When SnInCu<sub>2</sub>Au<sub>2</sub> (#107) is calculated with vdW-DF2, the density of states within about 0.2 eV of the Fermi level is 0.394 states/eV per atom.
When In<sub>2</sub>NiAgAu<sub>2</sub> (#5) is calculated with DFT-HSE06, the volume is 18.4 Å³/atom.
When ZnCd<sub>2</sub>BeSe<sub>4</sub> (#160) is calculated with DFT-r2SCAN, the static permittivity is 10.0.
We ran QSGW on zinc(II) oxide (#156) (+2.4% (0001) biaxial strain) and found that its computed smallest direct gap is 3.711 eV. As measured, unstrained ZnO (P63mc) has a band gap of 3.4 eV (0 K).
We ran mBEEF on AlNi<sub>2</sub>Mg (#123) (+0.75% uniaxial deformation along [110]) and found that its volume is 12.6 Å³/atom.
When AlB2-type hafnium diboride (-1.5% uniaxial deformation along [11-20]) is calculated with rev-vdW-DF2 (remark: without LO-TO splitting), the top optical phonon is 849 cm-1.
We ran DFT-r2SCAN on half-Heusler BiRhZr (+1% (001) biaxial strain) and found that its lowest optical phonon at the zone centre (negative if imaginary) is 152.6 cm⁻¹, its mean electronic relative permittivity is 17.52 and its long-wavelength refractive index (mean over directions) is 4.186.
We ran PET-OMAD-S (machine-learned potential) on PdPt<sub>3</sub>Y<sub>2</sub>Si<sub>2</sub> (#156) and found that its energy of formation is -1.06 eV/atom.